With r2SCAN+SOC, we obtain for the (100) facet of TaMo₂ (space group Fmmm) (6.3 Å thin film) a work function of 3.86 eV.